Computed values

We ran r2SCAN on Ga16Au10Na5 [#176] and found that its D_calc is 9.28 g cm⁻³, its formation energy ΔE_cp relative to the most competing phases is -2 meV per atom, its atomization energy per atom is 3.04 eV/atom and its DOS at the Fermi level is 0.23 per eV per atom.
We ran r²SCAN+U+rVV10 on the MnTlCsCl4 (001) surface [#11] and found that its surface energy is 0.20 J/m2.